TiN(001)–amorphous HfO2–TiN(001) junction, N atom (bonded to 6 Ti at 2.05 to 2.20 Å; bonded to the added Ti; in the electrode's outer plane) at Ti on Hf's site (2.1 Å into the amorphous HfO2 from the electrode's outer plane) in a stack by LAK ΔSCF on r2SCAN geometries (remark: atoms' shifts narrowly missed their lab check; one small model of the interface; the stack has a lower, rebuilt form) → N 1s BE shift vs. the same atom without the defect 0.12 eV
α-cristobalite SiO2(101) with 4.9 single silanols per nm², N atom (in C11H24N3Zr; bonded to 2 C and Zr; accepting an H bond from O; one of 2 alike) of reacted ZrCp(NMe2)3 (turned into C11H24N3Zr (with H from the slab, on O)), coverage 0.61 per nm² by HSE06 ΔSCF on r2SCAN+rVV10 geometries (remark: not checked against measurements; other products may be lower) → core-electron binding-energy shift, N 1s, relative to N bonded to 2 C and Zr in ZrCp(NMe2)3 gas, averaged over 3 such sites 0.28 eV
bare (110)-oriented molybdenum surface, N atom (in C8H24N4Ta; bonded to 2 C and Ta) of the adsorbed product of the step Ta(NMe2)5 → Ta(NMe2)4* + NMe2*, adsorption density 0.89 nm⁻² by r2SCAN ΔSCF on r2SCAN+rVV10 geometries (remark: not checked against measurements; the product may have lower forms; the hole is probably overscreened in this small cell; a charge-transfer final state, so the main line may lie higher) → core-level N 1s binding-energy shift (relative to N bonded to 2 C and Ta in gaseous Ta(NMe2)5, a mean over 5 such atoms, after adding the adsorbate-free surface's work function) 0.37 eV, final-state (screening) part of the N 1s shift (relative to N bonded to 2 C and Ta in gaseous Ta(NMe2)5, a mean over 5 such atoms, after adding the adsorbate-free surface's work function) -1.67 eV
(0001)-oriented α-Al2O3 with its surface hydroxylated to 15.3 bridging OH per nm², N atom (in a molecule with no bond to the surface; bonded to N and C) of intact adsorbed benzotriazole, adsorption density 0.73 nm⁻² by PBEsol ΔSCF on r2SCAN+rVV10 geometries (remark: not checked against measurements) → core-level N 1s binding-energy shift (relative to N bonded to N and C in gaseous benzotriazole) -1.21 eV
β-Si3N4(0001) with 6.0 NH2 and 6.0 NH per nm², N atom (in C8H21N3Ta; bonded to C and Ta) of the adsorbed product of the step N-Ta(NtBu)(NEt2)2* + NH3 → N-Ta(NtBu)(NH2)(NEt2)* + HNEt2 (earlier: Ta(NtBu)(NEt2)3 binds at N-H and loses NEt2 as HNEt2), coverage 0.67 per nm² by PBEsol ΔSCF on r2SCAN+rVV10 geometries (remark: not checked against measurements; the product may have lower forms) → core-level N 1s binding-energy shift (relative to N bonded to C and Ta in gaseous Ta(NtBu)(NEt2)3) -0.71 eV
fluorinated monoclinic HfO2(001), with 7.6 bridging F per nm², N atom (bonded to 2 C and Si) of intact adsorbed SiMe2(NMe2)2, coverage 0.95 per nm² by PBEsol ΔSCF on r2SCAN+rVV10 geometries (remark: not checked against measurements; one of several forms of this termination; the surface is metastable, as it has a lower form) → ΔEb(N 1s) vs. N bound to 2 C and one Si in gaseous (CH3)2Si[N(CH3)2]2 0.41 eV
Si(100)-(2×1) with every dimer capped by one OH and one H, the OH groups aligned on one side of the row, N atom (in C4H12NSi; bonded to 2 C and Si; accepting an H bond from O) of the adsorbed product of the step O-H* + SiH2(NEt2)2 → O-SiH2(NEt2)* + HNEt2, adsorption density 0.85 nm⁻² by r2SCAN ΔSCF on r2SCAN+rVV10 geometries (remark: not checked against measurements; the surface is metastable, as it has a lower form; the product may have lower forms) → core-level N 1s binding-energy shift relative to N bonded to 2 C and Si in gaseous SiH2(NEt2)2 -0.10 eV, initial-state part of the N 1s shift (relative to N bonded to 2 C and Si in gaseous SiH2(NEt2)2) 1.08 eV, final-state (screening) part of the N 1s shift (relative to N bonded to 2 C and Si in gaseous SiH2(NEt2)2) -1.18 eV
Si3N4 on the polar faces of Al0.25Ga0.75N, N atom (bonded to 1 H at 1.03 Å, 2 Si at 1.84 to 2.10 Å and 1 Ga at 2.03 Å; 3.4 Å from the defect's centre; 1.3 Å into the amorphous Si3N4 from the interface at the metal face (0001) of Al0.25Ga0.75N) at a Ga dangling bond (backed by three N) (charge -1; 0.5 Å into the Al0.25Ga0.75N from the interface at the metal face (0001) of Al0.25Ga0.75N) in a stack by HSE06 ΔSCF (remark: atoms' shifts narrowly missed their lab check; one small model of the interface; the defect has rebonded away from its first site) → N 1s BE shift vs. the same atom without the defect -1.14 eV